DFT results

When the La6ZnGa5 (100) surface (Immm, orthorhombic) (7.9 Å film) is calculated with PBEsol, the workfunction is 3.30 eV. When the neutral cobalt vacancy (VCo) in FeCoSn4 (I422, tetragonal) (24-atom cell, from the pure elements) is calculated with r2SCAN, the defect formation enthalpy ΔHf is 0.21 eV.